Simulation summary

* pristine (010) facet of Pnma NiSi (smallest lattice constant b), surface Ni atom (bonded to 4 Si, and to Cl of the adsorbate; 0.2 Å above the adsorbate-free surface's top heavy atom; one of 2 alike) beside reacted WOCl4 (split into Cl3OW (on Ni and Si) and Cl (on Si)), coverage = 0.89/nm2: PBEsol ΔSCF on r2SCAN+rVV10 geometries (remark: its lab check passed, but had no case like this; the thin slab distorts; the surface is metastable, as it has a lower form; other products may be lower) Ni 2p3/2 BE shift from the substrate signal -0.87 eV